Cs6TeSF2 (Fm-3m) by GGA-PBE => mean electron effective mass 0.27 m_e